First-principles data

| formula | symmetry | case | method | result |
|---|---|---|---|---|
| Ti2SiGe | C2/m | -1% (001) biaxial strain | DFT-PBEsol | first-shell Ge bond distance (max.) 2.860 Å; strain component in the direction normal to (001) 0.887 % |
| GeCSi6 | Pm | -4.5% biaxial strain in the (001) plane | DFT-PBE | first-shell Ge bond distance (max.) 2.073 Å; strain component in the direction normal to (001) 3.340 % |
| TiGeSi | Fdd2 | -0.8% biaxial strain in the (001) plane | DFT-PBEsol | first-shell Ge bond distance (max.) 2.807 Å; strain component in the direction normal to (001) 0.179 % |
| Si3CGe2 | Cm | +1% (010) biaxial strain | DFT-PBEsol | first-shell Ge bond distance (max.) 2.507 Å; strain component in the direction normal to (010) -0.879 % |
| Pt2GeSi | Pmn2_1 | - | DFT-PBEsol | first-shell Ge bond distance (max.) 2.951 Å |
| Ge3Si3N8 | Pm | +3% (100) biaxial strain | DFT-PBE | first-shell Ge bond distance (max.) 1.902 Å; strain component in the direction normal to (100) -2.408 % |
| PbGeO2 | Cm | under 1 GPa pressure | rev-vdW-DF2 | first-shell Ge bond distance (max.) 1.978 Å; change in cell volume -3.714 % |
| Ni8Ge3Si | Pmm2 | +1.5% strain applied along the [010] axis | DFT-r2SCAN | first-shell Ge bond distance (max.) 2.634 Å; avg. transverse strain εT -0.322 % |